Calculated properties

1. (112̄0)-oriented trigonal ordered Na₀.₅Li₀.₅BeP surface (P3̄m1), d_slab = 3.6 Å: LDA electron affinity 2.55 eV